Computed values

Compound; Space group; System; Method; Remark; Result
NbMoN2; P-6m2; C substituting for N (next to 3 Mo and 3 Nb), 6.25% C; r²SCAN; -; near-Fermi-level density of states (DOS, window half-width ≈ 0.4 eV) 0.362 states/eV per atom
L11 AgPt; -; Li_Ag, Li doping level: 12.5%; LAK; -; near-Fermi-level density of states (DOS, window half-width ≈ 0.4 eV) 0.374 states/eV per atom
Ti₂HfN₃; P3̄m1; Zr_Hf, Zr doping level: 25%; WC; doubtful: the k-mesh, or the interpolation on it, may be too coarse; near-Fermi-level density of states (DOS, window half-width ≈ 0.4 eV) 0.383 states/eV per atom
NbMoSe2S2; P3m1; neutral Se-on-Mo antisite, 24-atom cell; GFN1-xTB (tight binding); -; near-Fermi-level density of states (DOS, window half-width ≈ 0.4 eV) 0.691 states/eV per atom
NiCo₂Si₆; I4/mmm; -; PBE+rVV10L; -; near-Fermi-level density of states (DOS, window half-width ≈ 0.4 eV) 0.250 states/eV per atom
Th2Sn3Bi3; R-3m; Sb substituting for Sn, 1 in 12; r²SCAN; -; near-Fermi-level density of states (DOS, window half-width ≈ 0.4 eV) 0.556 states/eV per atom
orthorhombic OsB2; Pmmn; -; GGA-PBE; -; near-Fermi-level density of states (DOS, window half-width ≈ 0.4 eV) 0.227 states/eV per atom
Zr₃CN₂; P3̄m1; Ta_Zr (next to 6 N), on 1 of 12 sublattice sites; optB88-vdW; -; near-Fermi-level density of states (DOS, window half-width ≈ 0.4 eV) 0.296 states/eV per atom
orthorhombic PdSe₂; -; -; optB88-vdW; -; near-Fermi-level density of states (DOS, window half-width ≈ 0.4 eV) 0.597 states/eV per atom
ReCaSrBaS₆; I4̄; -; GGA-PBEsol; doubtful: the average over energy may be far from the value at the Fermi level itself, and can even change the other way; near-Fermi-level density of states (DOS, window half-width ≈ 0.4 eV) 0.485 states/eV per atom
AlZnSc₂; Fm3̄m; Va_Zn×, supercell size: 32 atoms; AM05; -; near-Fermi-level density of states (DOS, window half-width ≈ 0.4 eV) 0.691 states/eV per atom
Ni₄CoSi₁₀; Immm; Co_Ni× (site 2 of 2), supercell size: 30 atoms; r²SCAN+rVV10; -; near-Fermi-level density of states (DOS, window half-width ≈ 0.4 eV) 0.145 states/eV per atom
Ti4Nb3Al9; P4/mmm; neutral Nb vacancy (site 2 of 2), 32-atom cell; LDA; -; near-Fermi-level density of states (DOS, window half-width ≈ 0.4 eV) 0.690 states/eV per atom
Pd₂Pt; P3̄m1; -; r²SCAN+rVV10; doubtful; near-Fermi-level density of states (DOS, window half-width ≈ 0.4 eV) 1.523 states/eV per atom
ordered PtGe₀.₂₅Si₀.₇₅; Pm; -; r²SCAN; -; near-Fermi-level density of states (DOS, window half-width ≈ 0.4 eV) 0.238 states/eV per atom
ordered Ga₀.₅Al₀.₅Sb; C2/m; Va_Al×, supercell size: 32 atoms; GGA-PBE; -; near-Fermi-level density of states (DOS, window half-width ≈ 0.4 eV) 0.412 states/eV per atom
NiCo₃GeSi₃; R3; -; GGA-PBE; -; near-Fermi-level density of states (DOS, window half-width ≈ 0.4 eV) 0.354 states/eV per atom
TaTiC₂; R3̄m; -; r²SCAN; -; near-Fermi-level density of states (DOS, window half-width ≈ 0.4 eV) 0.272 states/eV per atom
Al₇PtTi₄; Pmmm; Va_Al× (site 2 of 5), supercell size: 24 atoms; GGA-PBE; -; near-Fermi-level density of states (DOS, window half-width ≈ 0.4 eV) 0.661 states/eV per atom
6R-CaSi2; R-3m; -; LDA; -; near-Fermi-level density of states (DOS, window half-width ≈ 0.4 eV) 0.199 states/eV per atom
body-centered cubic Au; -; Hᵢ×, supercell size: 32 atoms; PBE+D3(BJ); -; near-Fermi-level density of states (DOS, window half-width ≈ 0.4 eV) 0.282 states/eV per atom
MgGePb2N4; I-4; neutral Pb vacancy (site 1 of 2), 32-atom cell; LDA; -; near-Fermi-level density of states (DOS, window half-width ≈ 0.4 eV) 0.210 states/eV per atom
WTaN₂; Pmm2; C_N (next to 2 Ta and 4 W), C doping level: 16.7%; r²SCAN; -; near-Fermi-level density of states (DOS, window half-width ≈ 0.4 eV) 0.302 states/eV per atom
Ni₃Pt₂Fe₃; P4̄m2; -; GGA-PBE; -; "near-Fermi-level density of states (DOS, window half-width ≈ 0.4 eV) 0.974 states/eV per atom; spin polarization around the Fermi energy -51.43 %; highest spin magnetic moment among all atomic sites 2.890 μB"